With HISS, we obtain for germanium dangling bond with two Ge neighbors and one O neighbor, near the interface between Ge(001) and Al2O3 (0.3 Å into the Ge from interface 2, the lower (001) face of Ge against Al2O3, total charge +1, reaction: among the atoms of Ge-H + H in a bond of the channel, a step that breaks Ge-H, Ge-H, Ge-H and O-Al and forms Ge-H, Ge-Ge and O-H) (remark: one path at one site in one model; not checked against measurements) a relative energy of the initial configuration (zero: isolated neutral dangling bond + gaseous H2 + hole at the top of the Ge valence band) of 0.36 eV and an EFS relative to isolated DB⁰ + H2(g) + h⁺ at the Ge VBM of -2.02 eV.
Calculations on the •Ge≡Ge3 defect near the HfO2/Ge(001) interface (0.7 Å into the Ge from interface 2, the lower (001) face of Ge against HfO2, total charge +1, reaction: Ge-H + H in a bond of the channel → bare Ge + H2) with r2SCAN (remark: one path at one site in one model; an end point may not be fully relaxed; may include a change elsewhere in the stack; the reactants have a lower arrangement; not checked against measurements) yield a relative energy of the initial configuration (zero: isolated neutral dangling bond + gaseous H2 + hole at the top of the Ge valence band) of 0.33 eV.